Simulation summary

compound & case & method & remark & result \\
\hline
OH⁻-induced splitting of TaO(OH)$_{2}$-OTaO(OH)$_{2}$ (Ta$_{2}$O$_{5}$ model cluster) at its Ta–O bond under aqueous conditions & 2 extra explicit H2O, [etchant] = 1 M, hydrolysis pathway & r²SCAN-D4/SMD//B3LYP-D4 & this method missed its lab check; the change with temperature is unreliable; rough, as its top isn't a saddle; the metal has fewer neighbors than in many solids, so may react far more easily than its film; the metal may hold too few waters; ωB97M-V's barriers on metals are below measured ones; forms with a further bridge, which can be much lower, were left out & log₁₀(k$_{TST}$/s⁻¹) per bond (80 °C, [etchant] = 1 M) 6.2 \\
Ge–Si bond oxidation in GeH$_{3}$-SiH$_{3}$ (SiGe cluster model) by aqueous H$_{2}$SO$_{5}$ & 1 mol dm⁻³ preassociated etchant, 3 further water molecules treated explicitly, oxidation in one elementary step & r²SCAN-D4/SMD//B3LYP-D4 & this method missed its lab check; the change with temperature is unreliable; another saddle is lower in this method; ωB97M-V's barriers for Ge and SiGe are far above those from measured etch rates & log10(k$_{Eyring}$/s⁻¹) per bond at 80 °C with 1 mol/L pre-associated etchant -1.5; log10(k$_{Eyring}$/s⁻¹) per bond at 130 °C with 1 mol/L pre-associated etchant -0.8 \\
rupture of the Si–Si bond in SiH(SiH$_{3}$)F-SiH$_{3}$ (a cluster representing silicon) by hydrolysis in aqueous medium with H$_{3}$PO$_{4}$ as promoter & plus 3 explicit H2O, etchant conc. 1 M, proceeding associatively & PBE0-D3(BJ)/SMD//B3LYP-D4 & this method missed its lab check; the change with temperature is unreliable & log₁₀(k$_{TST}$/s⁻¹) per bond (80 °C, [etchant] = 1 M) -3.9; log₁₀(k$_{TST}$/s⁻¹) per bond (160 °C, [etchant] = 1 M) -2.6 \\
the aqueous cleavage of the Ga-N bond of Ga(NH2)2(NH3)-NHGa(NH2)2(NH3) (a cluster model of GaN) by F⁻ & 3 further explicit waters, etchant at 1 mol/L, a path on which the metal first binds the new group & r²SCAN-D4/SMD//B3LYP-D4 & this method missed its lab check; the change with temperature is unreliable; the metal has fewer neighbors than in many solids, so may react far more easily than its film; the metal may hold too few waters; ωB97M-V's barriers on metals are below measured ones; forms with a further bridge, which can be much lower, were left out & log₁₀(k$_{TST}$/s⁻¹) per bond (80 °C, [etchant] = 1 M) 5.1 \\
peracetic-acid-mediated oxidation of the Si-Si bond of SiF$_{3}$-Si(SiH$_{3}$)$_{2}$GeH$_{3}$ (cluster model for SiGe) in water & explicit solvation by 3 extra waters, 1 molar etchant, oxidation in more than one elementary step & r²SCAN-D4/SMD//B3LYP-D4 & this method missed its lab check; the change with temperature is unreliable & log₁₀(k$_{TST}$/s⁻¹) per bond (80 °C, [etchant] = 1 M) 7.5 \\
aqueous cleavage of the Si-Si bond of Si(OH)3-SiH2PH2 (a cluster model of phosphorus-doped silicon) by HF & plus 3 explicit H2O, etchant conc. 1 M, proceeding associatively & ωB97M-V/C-PCM//B3LYP-D4 & this method missed its lab check; the change with temperature is unreliable & log₁₀(k$_{TST}$/s⁻¹) per bond (80 °C, [etchant] = 1 M) -0.6 \\
wet-etch reaction in which aqueous HF$_{2}$⁻ breaks the Ge-Ge bond of germanium modeled as a Ge(GeH$_{3}$)(OH)F-GeH$_{3}$ cluster & plus 3 explicit H2O, etchant conc. 1 M, proceeding associatively & LC-ωPBE-D3(BJ)/SMD//B3LYP-D4 & this method missed its lab check; the change with temperature is unreliable; ωB97M-V's barriers for Ge and SiGe are far above those from measured etch rates & log₁₀(k$_{TST}$/s⁻¹) per bond (80 °C, [etchant] = 1 M) -10.3 \\
Si–Si bond-breaking reaction of NH$_{4}$⁺/F⁻ with SiH$_{2}$(OH)-SiH$_{3}$, a cluster model for silicon, in water & explicit solvation by 3 extra waters, 1 molar etchant in preassociated form, associative channel & DLPNO-CCSD(T)/CBS//B3LYP-D4 plus ωB97M-V/SMD solvation & this method missed its lab check; the change with temperature is unreliable & log10(k$_{Eyring}$/s⁻¹) per bond at 80 °C with 1 mol/L pre-associated etchant 1.9 \\
HF$_{2}$⁻-mediated Si–N bond breaking in the SiF$_{3}$-N(SiH$_{3}$)$_{2}$ cluster model of silicon nitride in water & no further explicit solvent waters, etchant at 1 M, associative pathway & PBE0-D3(BJ)/SMD//B3LYP-D4 & this method missed its lab check; the change with temperature is unreliable; with so few waters the barrier may be far off; ωB97M-V's Si-N barriers are far below those from measured etch rates & log₁₀(k$_{TST}$/s⁻¹) per bond (80 °C, [etchant] = 1 M) 5.1 \\
Si-O bond breaking by H2O in the water-solvated Si(OH)$_{2}$F-OSi(OH)$_{3}$ cluster model of SiO$_{2}$ & +2 explicit H2O, pure H2O, associative & PBE0-D3(BJ)/SMD//B3LYP-D4 & this method missed its lab check; the change with temperature is unreliable & log10 of the per-bond transition state theory rate in s⁻¹ at 80 °C in pure H2O 3.1; log10 of the per-bond transition state theory rate in s⁻¹ at 160 °C in pure H2O 2.9 \\
H$_{3}$PO$_{4}$ attack on an Al(OH)F(H$_{2}$O)-OAl(OH)$_{2}$(H$_{2}$O) cluster representing Al$_{2}$O$_{3}$ with Al–O bond rupture in aqueous medium & 3 additional explicit water molecules, 1 M etchant, pathway in which the metal first binds the incoming group & ωB97M-V/C-PCM//B3LYP-D4 & this method missed its lab check; the change with temperature is unreliable; the metal has fewer neighbors than in many solids, so may react far more easily than its film; the metal may hold too few waters; ωB97M-V's barriers on metals are below measured ones; forms with a further bridge, which can be much lower, were left out & log₁₀(k$_{TST}$/s⁻¹) per bond (80 °C, [etchant] = 1 M) 2.2; log₁₀(k$_{TST}$/s⁻¹) per bond (160 °C, [etchant] = 1 M) 4.0 \\
SiH$_{3}$-SiH$_{3}$/OH⁻ etch reaction (silicon cluster model, Si-Si bond breaking, aqueous) & no further explicit solvent waters, etchant at 1 M, associative pathway & LC-ωPBE-D3(BJ)/SMD//B3LYP-D4 & this method missed its lab check; the change with temperature is unreliable; the vibrations don't confirm a saddle; with so few waters the barrier may be far off & log₁₀(k$_{TST}$/s⁻¹) per bond (80 °C, [etchant] = 1 M) 7.2 \\